Computed values

Pd(111) + 3.8 Br nm⁻² (terrace), etch step *PdBr + *Br → PdBr2(g) (the Pd is an adatom, and takes Br from the terrace), lateral cell area of 1.05 nm² by r2SCAN+rVV10 (remark: r2SCAN+rVV10's magnetism here may be an artefact; the saddle may be that of another motion) -> Pd-Br distance at the transition state (a bond that the reaction forms) 3.71 Å, Pd-Br distance at the transition state (a bond that the reaction breaks, shortest of 3) 2.51 Å, Pd-Br distance at the transition state (a bond that the reaction breaks, longest of 3) 3.01 Å, lower bound on the transition state's imaginary frequency 44 cm-1